First-principles data

We ran HSE06 on r2SCAN geometries on an In atom (bonded to 4 O; to 5 O without the defect; 2.37 Å from the defect) at an O vacancy holding two H (charge +2; as one H on metal and a hydroxyl; the missing O was bonded to 2 In and 1 Ga; nearest metals Ga at 1.7 Å, In at 2.0 Å, In at 2.4 Å, Ga at 3.3 Å and Zn at 3.8 Å) in low-density a-InGaZnO4 model with ρ = 4.75 g·cm⁻³ (remark: such values missed their lab check, which had only other elements; a learned potential made the glass) and found that its ¹¹⁵In C_Q is -441 MHz.

When an In atom (bonded to 5 O; 3.74 Å from the defect) at an O vacancy (charge 0; the missing O was bonded to 1 In, 1 Ga and 1 Zn; nearest metals Zn at 1.5 Å, Ga at 1.7 Å, In at 2.7 Å, Zn at 3.2 Å and Zn at 3.4 Å) in amorphous indium gallium zinc oxide with an atomic ratio of In:Ga:Zn = 5:1:6 is calculated with LAK on r2SCAN geometries (remark: such values missed their lab check, which had only other elements; a learned potential made the glass; it may ionize in a larger cell), the ¹¹⁵In C_Q is -249 MHz.

When an In atom (bonded to 5 O at 2.08 to 2.24 Å) in a-In2O3 (defect-free, melt-quenched sample 4) is calculated with DFT-r2SCAN (remark: such values missed their lab check, which had only other elements; a learned potential made the glass; the sign means little, as η is near 1), the ¹¹⁵In C_Q is 114 MHz and the quadrupolar asymmetry parameter η_Q is 0.93.

We ran DFT-r2SCAN on an In atom (bonded to 5 O; 3.70 Å from the defect) at an O vacancy (charge 0; the missing O was bonded to 2 In, 1 Ga and 1 Zn; nearest metals In at 1.4 Å, Ga at 1.7 Å, Zn at 2.5 Å, In at 2.5 Å and In at 3.7 Å) in amorphous indium gallium zinc oxide with an atomic ratio of In:Ga:Zn = 3:1:1 (remark: such values missed their lab check, which had only other elements; a learned potential made the glass) and found that its ¹¹⁵In C_Q is 181 MHz and its quadrupolar asymmetry parameter η_Q is 0.55.

We ran LAK on r2SCAN geometries on an In atom (bonded to 7 O; to 6 O without the defect; 3.81 Å from the defect) at an O vacancy holding one H (charge +1; as H on metal; the missing O was bonded to 3 In and 1 Zn; nearest metals Zn at 1.9 Å, In at 2.2 Å, In at 2.4 Å, In at 2.6 Å and In at 3.5 Å) in amorphous indium gallium zinc oxide with an atomic ratio of In:Ga:Zn = 2:1:1 (remark: such values missed their lab check, which had only other elements; a learned potential made the glass) and found that its ¹¹⁵In C_Q is -78 MHz.